{"formula": "IrIBr2", "sg": "C2", "xc": "r2SCAN+rVV10", "density ρ [g/cc]": 6.908, "average nearest-neighbor distance ⟨dNN⟩ [Å]": 2.536, "cell parameter a [Å]": 6.550, "b-axis lattice constant [Å]": 11.20, "lattice parameter c [Å]": 6.559, "conventional unit-cell parameter β [°]": 106.9}
{"formula": "ordered PdAu₆Al₀.₅In₀.₅", "sg": "Cmmm", "xc": "PBEsol", "density ρ [g/cc]": 16.88, "average nearest-neighbor distance ⟨dNN⟩ [Å]": 2.813, "cell parameter a [Å]": 5.690, "b-axis lattice constant [Å]": 16.60, "lattice parameter c [Å]": 5.660, "mean nearest-neighbour (NN) distance of indium for a coordination number of 12 [Å]": 2.856}
{"formula": "Co10 Ir3 Rh3", "sg": "C2", "xc": "r2SCAN", "density ρ [g/cc]": 12.32, "average nearest-neighbor distance ⟨dNN⟩ [Å]": 2.557, "cell parameter a [Å]": 5.171, "b-axis lattice constant [Å]": 14.86, "lattice parameter c [Å]": 5.172, "conventional unit-cell parameter β [°]": 90.22}
{"formula": "Co1 Ga1 Mo4 S6 Se2", "sg": "R3m", "xc": "r2SCAN", "density ρ [g/cc]": 5.667, "average nearest-neighbor distance ⟨dNN⟩ [Å]": 2.254, "cell parameter a [Å]": 7.107, "lattice parameter c [Å]": 17.34, "mean nearest-neighbour distance of S [Å]": 2.202, "mean nearest-neighbour distance of Se [Å]": 2.330}
{"formula": "ordered ScTa₀.₅Nb₀.₅O₄", "sg": "P2", "xc": "r2SCAN", "density ρ [g/cc]": 5.802, "average nearest-neighbor distance ⟨dNN⟩ [Å]": 1.946, "mean nearest-neighbour (NN) distance of tantalum for a coordination number of 6 [Å]": 2.013, "mean nearest-neighbour (NN) distance of niobium for a coordination number of 6 [Å]": 2.016}
{"formula": "ordered UNI₀.₇₅Cl₀.₂₅", "sg": "I4mm", "xc": "PBEsol", "density ρ [g/cc]": 8.708, "average nearest-neighbor distance ⟨dNN⟩ [Å]": 2.567, "cell parameter a [Å]": 5.393, "lattice parameter c [Å]": 18.68, "mean nearest-neighbour (NN) distance of chlorine for a coordination number of 13 [Å]": 3.425, "mean nearest-neighbour (NN) distance of iodine for a coordination number of 13 [Å]": 3.631}
{"formula": "Sr2Pd2Au2As2BiSb", "sg": "Imma", "xc": "r2SCAN", "density ρ [g/cc]": 8.921, "average nearest-neighbor distance ⟨dNN⟩ [Å]": 2.818, "cell parameter a [Å]": 6.649, "b-axis lattice constant [Å]": 6.725, "lattice parameter c [Å]": 21.02, "mean nearest-neighbour (NN) distance of antimony for a coordination number of 5 [Å]": 2.655}
{"formula": "Ag1 Al1 Fe1 Ga1 Rh4", "sg": "I-4m2", "xc": "PBEsol", "density ρ [g/cc]": 10.18, "average nearest-neighbor distance ⟨dNN⟩ [Å]": 2.580, "cell parameter a [Å]": 5.954, "lattice parameter c [Å]": 12.37, "mean nearest-neighbour (NN) distance of aluminum for a coordination number of 8 [Å]": 2.615, "mean nearest-neighbour (NN) distance of gallium for a coordination number of 8 [Å]": 2.611}
{"formula": "S3 Sc1 Y1", "sg": "Cmcm", "xc": "r2SCAN", "density ρ [g/cc]": 3.686, "average nearest-neighbor distance ⟨dNN⟩ [Å]": 2.588, "cell parameter a [Å]": 3.721, "b-axis lattice constant [Å]": 12.12, "lattice parameter c [Å]": 9.196, "mean nearest-neighbour (NN) distance of scandium for a coordination number of 6 [Å]": 2.573, "lab value": "S3 Sc1 Y1 (orthorhombic, Pna21): density 3.63 g/cm³ (single crystal, X-ray density)"}
{"formula": "ordered Ca₂Pb₃As₃O₁₂Br₀.₅Cl₀.₅", "sg": "P-3", "xc": "PBEsol", "density ρ [g/cc]": 6.067, "average nearest-neighbor distance ⟨dNN⟩ [Å]": 1.933, "cell parameter a [Å]": 10.24, "lattice parameter c [Å]": 7.085, "mean nearest-neighbour (NN) distance of chlorine for a coordination number of 14 [Å]": 3.276, "mean nearest-neighbour (NN) distance of bromine for a coordination number of 14 [Å]": 3.333}
{"formula": "C4 V3 W1", "sg": "Fmm2", "xc": "r2SCAN", "density ρ [g/cc]": 8.326, "average nearest-neighbor distance ⟨dNN⟩ [Å]": 2.116, "cell parameter a [Å]": 5.405, "b-axis lattice constant [Å]": 5.728, "lattice parameter c [Å]": 9.913, "mean nearest-neighbour (NN) distance of vanadium for a coordination number of 6 [Å]": 2.134}
{"formula": "ordered Cs₁.₅Rb₀.₅LiSb", "sg": "Pm", "xc": "r2SCAN", "density ρ [g/cc]": 3.584, "average nearest-neighbor distance ⟨dNN⟩ [Å]": 3.273, "cell parameter a [Å]": 7.113, "b-axis lattice constant [Å]": 6.688, "lattice parameter c [Å]": 7.487, "conventional unit-cell parameter β [°]": 105.2}
{"formula": "Bi1 O6 Sn1 Sr2", "sg": "Fm-3m", "xc": "r2SCAN", "density ρ [g/cc]": 6.694, "average nearest-neighbor distance ⟨dNN⟩ [Å]": 2.239, "cell parameter a [Å]": 8.407, "mean nearest-neighbour (NN) distance of strontium for a coordination number of 12 [Å]": 2.973}
{"formula": "Fe1 Nb1 Ta2 Zr2", "sg": "C2/m", "xc": "r2SCAN", "density ρ [g/cc]": 10.32, "average nearest-neighbor distance ⟨dNN⟩ [Å]": 2.744, "cell parameter a [Å]": 8.774, "b-axis lattice constant [Å]": 5.640, "lattice parameter c [Å]": 5.210, "conventional unit-cell parameter β [°]": 120.1}
{"formula": "Cl4 In2 Rb1 Tl1", "sg": "P2/m", "xc": "PBEsol", "density ρ [g/cc]": 4.271, "average nearest-neighbor distance ⟨dNN⟩ [Å]": 3.165, "cell parameter a [Å]": 7.783, "b-axis lattice constant [Å]": 4.501, "lattice parameter c [Å]": 7.785, "conventional unit-cell parameter β [°]": 109.5}
{"formula": "ordered In₀.₁Ga₀.₇Al₀.₂As₀.₂Sb₀.₈", "sg": "Pm", "xc": "r2SCAN", "density ρ [g/cc]": 5.208, "average nearest-neighbor distance ⟨dNN⟩ [Å]": 2.604, "cell parameter a [Å]": 7.481, "b-axis lattice constant [Å]": 4.319, "lattice parameter c [Å]": 17.75, "conventional unit-cell parameter β [°]": 98.03}
{"formula": "CsRbAg6TeS3", "sg": "Cm", "xc": "HSE06", "density ρ [g/cc]": 4.385, "average nearest-neighbor distance ⟨dNN⟩ [Å]": 2.619, "cell parameter a [Å]": 16.58, "b-axis lattice constant [Å]": 5.954, "lattice parameter c [Å]": 10.62, "conventional unit-cell parameter β [°]": 128.1}
{"formula": "Yb2NbAsO8", "sg": "I-4m2", "xc": "HSE06", "density ρ [g/cc]": 6.724, "average nearest-neighbor distance ⟨dNN⟩ [Å]": 1.841, "cell parameter a [Å]": 7.038, "lattice parameter c [Å]": 6.400, "mean nearest-neighbour (NN) distance of niobium for a coordination number of 4 [Å]": 1.827, "mean nearest-neighbour (NN) distance of arsenic for a coordination number of 4 [Å]": 1.692}
{"formula": "Cd6 Mn1", "sg": "Cmcm", "xc": "r2SCAN", "density ρ [g/cc]": 8.096, "average nearest-neighbor distance ⟨dNN⟩ [Å]": 2.855, "cell parameter a [Å]": 8.355, "b-axis lattice constant [Å]": 7.302, "lattice parameter c [Å]": 9.809, "mean nearest-neighbour (NN) distance of cadmium for a coordination number of 11 [Å]": 3.113}
{"formula": "ordered ZrAuAl₀.₂₅Ga₀.₇₅", "sg": "P-43m", "xc": "HSE06", "density ρ [g/cc]": 9.384, "average nearest-neighbor distance ⟨dNN⟩ [Å]": 2.706, "cell parameter a [Å]": 6.264, "mean nearest-neighbour (NN) distance of gallium for a coordination number of 4 [Å]": 2.718, "mean nearest-neighbour (NN) distance of aluminum for a coordination number of 4 [Å]": 2.694}
{"formula": "ordered Mg₀.₅Hg₀.₅Cu₄P₂", "sg": "C2/m", "xc": "PBEsol", "density ρ [g/cc]": 7.107, "average nearest-neighbor distance ⟨dNN⟩ [Å]": 2.350, "cell parameter a [Å]": 16.18, "b-axis lattice constant [Å]": 3.734, "lattice parameter c [Å]": 7.463, "conventional unit-cell parameter β [°]": 117.3}
{"formula": "AgZnPS2O2", "sg": "C2", "xc": "PBEsol", "density ρ [g/cc]": 4.084, "average nearest-neighbor distance ⟨dNN⟩ [Å]": 1.883, "cell parameter a [Å]": 7.311, "b-axis lattice constant [Å]": 8.485, "lattice parameter c [Å]": 5.075, "conventional unit-cell parameter β [°]": 129.1}
{"formula": "Ag1 Cu1 Se4 Y2", "sg": "Pm", "xc": "r2SCAN", "density ρ [g/cc]": 5.604, "average nearest-neighbor distance ⟨dNN⟩ [Å]": 2.614, "cell parameter a [Å]": 6.657, "b-axis lattice constant [Å]": 4.140, "lattice parameter c [Å]": 7.153, "conventional unit-cell parameter β [°]": 90.00}
{"formula": "Ag2 Al1 Au6", "sg": "Immm", "xc": "r2SCAN", "density ρ [g/cc]": 15.33, "average nearest-neighbor distance ⟨dNN⟩ [Å]": 2.841, "cell parameter a [Å]": 4.000, "b-axis lattice constant [Å]": 8.745, "lattice parameter c [Å]": 8.821, "mean nearest-neighbour (NN) distance of silver for a coordination number of 12 [Å]": 2.906}
{"formula": "PbSi2Ge3", "sg": "C2221", "xc": "r2SCAN", "density ρ [g/cc]": 5.518, "average nearest-neighbor distance ⟨dNN⟩ [Å]": 2.455, "cell parameter a [Å]": 5.805, "b-axis lattice constant [Å]": 17.28, "lattice parameter c [Å]": 5.776, "mean nearest-neighbour (NN) distance of lead for a coordination number of 4 [Å]": 2.676}
{"formula": "Mg2CdZn3S6", "sg": "P31m", "xc": "PBEsol", "density ρ [g/cc]": 3.589, "average nearest-neighbor distance ⟨dNN⟩ [Å]": 2.359, "cell parameter a [Å]": 6.757, "lattice parameter c [Å]": 6.430, "mean nearest-neighbour (NN) distance of magnesium for a coordination number of 4 [Å]": 2.413, "mean nearest-neighbour (NN) distance of cadmium for a coordination number of 4 [Å]": 2.499}
{"formula": "Bi1 Cs2 O10 Sb1 Sr4", "sg": "C2/m", "xc": "r2SCAN", "density ρ [g/cc]": 5.955, "average nearest-neighbor distance ⟨dNN⟩ [Å]": 2.263, "cell parameter a [Å]": 7.700, "b-axis lattice constant [Å]": 11.39, "lattice parameter c [Å]": 7.704, "conventional unit-cell parameter β [°]": 114.0}
{"formula": "Cr4Ru8Be3Sn", "sg": "Pm-3m", "xc": "PBEsol", "density ρ [g/cc]": 9.756, "average nearest-neighbor distance ⟨dNN⟩ [Å]": 2.480, "cell parameter a [Å]": 5.827, "mean nearest-neighbour (NN) distance of tin for a coordination number of 8 [Å]": 2.610, "mean nearest-neighbour (NN) distance of beryllium for a coordination number of 8 [Å]": 2.496}
{"formula": "YRhZnCd3", "sg": "R3m", "xc": "PBEsol", "density ρ [g/cc]": 8.839, "average nearest-neighbor distance ⟨dNN⟩ [Å]": 2.805, "cell parameter a [Å]": 5.485, "lattice parameter c [Å]": 12.86, "mean nearest-neighbour (NN) distance of zinc for a coordination number of 6 [Å]": 2.665, "mean nearest-neighbour (NN) distance of cadmium for a coordination number of 6 [Å]": 2.717}
{"formula": "Co4 Hf8 Sb1 Sn3", "sg": "Cm", "xc": "r2SCAN", "density ρ [g/cc]": 11.46, "average nearest-neighbor distance ⟨dNN⟩ [Å]": 2.587, "cell parameter a [Å]": 11.36, "b-axis lattice constant [Å]": 7.404, "lattice parameter c [Å]": 8.131, "conventional unit-cell parameter β [°]": 114.9}
{"formula": "Mo4CP", "sg": "I422", "xc": "r2SCAN", "density ρ [g/cc]": 9.104, "average nearest-neighbor distance ⟨dNN⟩ [Å]": 2.410, "mean nearest-neighbour (NN) distance of phosphorus for a coordination number of 10 [Å]": 2.436, "mean nearest-neighbour (NN) distance of carbon for a coordination number of 10 [Å]": 2.436}
{"formula": "As3 Ba4 Mg4 O2 P1", "sg": "Amm2", "xc": "HSE06", "density ρ [g/cc]": 4.762, "average nearest-neighbor distance ⟨dNN⟩ [Å]": 2.546, "cell parameter a [Å]": 6.222, "b-axis lattice constant [Å]": 6.222, "lattice parameter c [Å]": 16.83, "mean nearest-neighbour (NN) distance of arsenic for a coordination number of 8 [Å]": 3.064}